amorphous oxide of In and Ga in the atomic ratio 1:5, O atom (bonded to 3 Ga; 3.16 Å from the defect) at interstitial H (charge -1; as a hydroxyl; nearest metals Ga at 2.6 Å, In at 2.7 Å, Ga at 2.8 Å, Ga at 2.9 Å and Ga at 3.2 Å); DFT-r2SCAN (remark: such values missed their lab check; a learned potential made the glass; metals trap two of the electrons, and in HSE06 such forms are almost never as stable as charge +1; includes a lasting rearrangement of the glass); ¹⁷O C_Q 5.52 MHz; EFG asymmetry parameter η 0.24
Si3N4 on polar GaN surfaces, N atom (bonded to 1 N at 1.61 Å and 3 Si at 1.74 to 1.99 Å; 1.6 Å from the defect's centre; 4.7 Å into the amorphous Si3N4 from the interface at the Ga face (0001) of GaN) at an N dangling bond (backed by two Si) (charge +1; 3.6 Å into the amorphous Si3N4 from the interface at the Ga face (0001) of GaN) in a stack; HSE06 ΔSCF (remark: atoms' shifts narrowly missed their lab check; one small model of the interface); ΔBE (N 1s, same atom, with defect minus without) 2.85 eV